{"formula": "Ga3LuO6", "sg": "R3", "xc": "GGA-PBE", "remark": "doubtful", "hole eff. mass (directional harmonic avg.) [m_0]": 2.658}
{"formula": "cadmium nickel oxide CdNi2O4", "sg": "Fd-3m", "case": "-1.5% biaxial strain in the (110) plane", "xc": "SevenNet-0 (machine-learned potential)", "strain energy per atom [meV per atom]": -1.210, "average in-plane stress (tensile positive) [GPa]": -1.323}
{"formula": "MnS2", "sg": "Pnnm", "case": "+1.5% uniaxial strain along [100], other dimensions held", "xc": "AM05", "maximum local spin moment [Bohr magnetons]": 1.111, "strain energy per atom [meV per atom]": 2.595, "uniaxial stress (+ tensile, − compressive) [GPa]": 4.392, "experiment": "unstrained MnS2 (pyrite, Pa-3): ordered moment 5 μB (for Mn)"}
{"formula": "SnSiGe2", "sg": "Pm", "case": "+2% uniaxial strain along [001]", "xc": "GFN1-xTB (tight binding)", "strain energy per atom [meV per atom]": 3.019, "uniaxial stress (+ tensile, − compressive) [GPa]": 1.917}